DFT results

## Ag2GaS2Cl (Cmc21)
DD-r²SCANH with spin-orbit coupling results
excess of the least direct gap over the band gap by DD-r2SCANH: 0.00 eV

## Ba2AlSbO6 (Fm-3m)
DD-r²SCANH with spin-orbit coupling results
excess of the least direct gap over the band gap by DD-r2SCANH: 0.00 eV

## Ca2TiGeO6 (P21/c)
DD-r²SCANH with spin-orbit coupling results
excess of the least direct gap over the band gap by DD-r2SCANH: 0.03 eV

## Pb2BrCl3 (P21/m)
DD-r²SCANH with spin-orbit coupling results
excess of the least direct gap over the band gap by DD-r2SCANH: 0.09 eV

## CsSn(CO3)F (P-6m2)
DD-r²SCANH with spin-orbit coupling results
excess of the least direct gap over the band gap by DD-r2SCANH: 0.07 eV

## RbBiS2 (R-3m)
DD-r²SCANH with spin-orbit coupling results
excess of the least direct gap over the band gap by DD-r2SCANH: 0.37 eV

## ThNI (thorium nitride iodide) (P4/nmm)
DD-r²SCANH with spin-orbit coupling results
excess of the least direct gap over the band gap by DD-r2SCANH: 0.00 eV

## CaGeO3 (calcium metagermanate) (R-3c)
DD-r²SCANH with spin-orbit coupling results
excess of the least direct gap over the band gap by DD-r2SCANH: 0.13 eV

## NaBi(CO3)2 (R-3)
DD-r²SCANH with spin-orbit coupling results
excess of the least direct gap over the band gap by DD-r2SCANH: 0.12 eV

## KWB3O8 (P1)
DD-r²SCANH with spin-orbit coupling results
excess of the least direct gap over the band gap by DD-r2SCANH: 0.31 eV

## rutile-type zirconium oxide (P42/mnm)
DD-r²SCANH with spin-orbit coupling results
excess of the least direct gap over the band gap by DD-r2SCANH: 0.00 eV

## NaAlSe2 (I4/mcm)
DD-r²SCANH with spin-orbit coupling results
excess of the least direct gap over the band gap by DD-r2SCANH: 0.18 eV

## SrCaTe2O6 (P-1)
DD-r²SCANH with spin-orbit coupling results
excess of the least direct gap over the band gap by DD-r2SCANH: 0.00 eV

## Na2HgO2 (I4/mmm)
DD-r²SCANH with spin-orbit coupling results
excess of the least direct gap over the band gap by DD-r2SCANH: 0.13 eV

## K2SiSb2 (Ibam)
DD-r²SCANH with spin-orbit coupling results
excess of the least direct gap over the band gap by DD-r2SCANH: 0.00 eV

## Zn2Mo3O8 (P63mc)
DD-r²SCANH with spin-orbit coupling results
excess of the least direct gap over the band gap by DD-r2SCANH: 0.00 eV